Calculated properties

crystal  space group  theory  calculated density [g/cc]  ΔE vs. competing phases [meV atom⁻¹]  cohesion energy [eV/atom]  density of states at the Fermi level [per eV per atom]
Ca2Cu2I  R-3m  r²SCAN  4.30  -8  3.29  0.41